Crystal	Space group	System	Method	Remark	Result	expt.
YbPtPb2	P4/mmm	-	rVV10+SOC	-	elastic stiffness coefficient c33 71.73 GPa; elastic stiffness coefficient c44 23.21 GPa; largest normal-mode wavenumber at the simulation cell's Brillouin-zone center 120.0 cm-1; ν_VRH 0.368; longitudinal sound speed in the polycrystalline material 2.580 km/s; transverse elastic wave velocity in the polycrystal 1.179 km/s	-
CoCuPtAl2	No. 31	2/2 SL	EAM (force field)	doubtful: it relaxed to a cell whose proportions differ from the given one's by over 8%	cell volume per atom 13.8 A^3/atom	-
Ba2Sr2Pt2AuZn	No. 156	4/4 SL	DFT-HSE06	doubtful: it includes the strain energy of another functional's geometry	ΔHf -0.62 eV/atom	-
YLuCr2O8	No. 51	2/2 SL	DFT-PBEsol	-	total magnetic moment per atom 0.17 μB per atom	-
BaMgCoGa2	No. 123	-	DFT-HSE06	-	computed bandgap 0.00 eV	-
Cs6TeSe5	P31m	-	mBJ	-	E_onset (α = 10 μm⁻¹) 3.889 eV; optical reflectivity at a wavelength of 589 nm 9.758 %; real part of the complex refractive index at 589 nm 1.909; extinction coefficient κ (λ = 589 nm) 0.005; real part of the complex refractive index at 193 nm 1.790; extinction coefficient κ (λ = 193 nm) 0.998	-
CaPtSi	No. 129	-	DFT-r2SCAN	-	cell volume per atom 20.5 A^3/atom	-
ordered NaCuBr0.5Cl0.5I	No. 156	1/1 SL	DFT-PBEsol	-	effective mass of electrons 0.22 m_e	-
VAgAu	No. 12	2/2 SL	PET-OMAD-S (machine-learned potential)	-	cell volume per atom 15.6 A^3/atom	-
Co8N	No. 225	-	DFT-PBEsol	-	cell volume per atom 9.9 A^3/atom	-
BaLa2Co	No. 160	-	DFT-HSE06	-	computed bandgap 0.00 eV	-
cubic LaAlO3	Pm-3m	-	RPA@r2SCAN	doubtful: it includes the strain energy of another functional's geometry	ΔHf -3.63 eV/atom	La2Al2O6 (R-3c): formation enthalpy -3588 kJ/mol (298 K)
SiS2	-	two-dimensional structure, bilayer, parallel stacking, S above subsurface S	rVV10	-	bilayer E_bind per unit area 0.338 J/m²	-
SrPtSi2Ge	I4mm	-	PET-OMAD-S (machine-learned potential)	-	ΔHf -0.72 eV/atom	-
ordered ZnSe0.5S0.5	No. 115	3/3 SL	r2SCAN+D3(BJ)	-	cell volume per atom 20.8 A^3/atom	-
MoWIrPt5	No. 8	2/2 SL	DFT (LDA)	doubtful: it includes the strain energy of another functional's geometry	ΔHf -0.24 eV/atom	-